{"formula": "MgInI2Cl", "sg": "P4/mmm", "xc": "TPSSh", "theoretical energy band gap [eV]": 2.8}
{"formula": "Pd2Au", "sg": "Immm", "xc": "MS1", "theoretical energy band gap [eV]": 0.0}
{"formula": "Ga5Al2SbAs6", "sg": "R3m", "case": "+3% uniaxial strain along [11-20], other dimensions held", "xc": "HISS+SOC", "theoretical energy band gap [eV]": 0.6}
{"formula": "Heusler ZrRu2Sn", "xc": "DFT-HSE06", "remark": "doubtful", "theoretical energy band gap [eV]": 0.5}
{"formula": "AsOF", "sg": "Pna21", "case": "+3% axial strain along [001] at fixed cross-section", "xc": "HSE06+D3(BJ)", "theoretical energy band gap [eV]": 5.4}
{"formula": "Ta6BSi2", "sg": "P-62m", "xc": "DFT-HSE06", "theoretical energy band gap [eV]": 0.0}
{"formula": "YZrNi4Ga2", "sg": "P-6m2", "xc": "DFT-PBEsol", "theoretical energy band gap [eV]": 0.0}
{"formula": "TaCuGe", "sg": "P63/mmc", "xc": "DFT-HSE06", "theoretical energy band gap [eV]": 0.0}